DFT results

Crystal, Symmetry, System, Method, Density of states within about 0.4 eV of the Fermi level [states/eV per atom]
tetragonal Ru6CoAg, P4/mmm, -, optB86b-vdW, 1.331
tetragonal Zr2BiO2, I4/mmm, "neutral Zr_Bi, 25-atom supercell", TM, 0.480
Nb14WPt, Cmmm, "Mo substituting for Nb (site 3 of 6), 1 in 28", DFT (PBEsol), 0.972
triclinic Ge5Si3C6, P1, "neutral Si_C (site 4 of 6), 28-atom supercell", HSE06 hybrid DFT, 0.070
monoclinic ScCu9Al2, C2/m, "neutral O_i, 36-atom supercell", BEEF-vdW, 0.389
trigonal NbWSi2C4, P3m1, "N_C (next to 1 Si and 3 W), 1/16 substitution", TM, 0.337
trigonal TaWC, P-3m1, "neutral V_C (next to 6 Ta), 48-atom supercell", r2SCAN meta-GGA, 0.408
hexagonal aluminum diboride, P6/mmm, "Au_Al, 1/24 substitution", r2SCAN meta-GGA, 0.130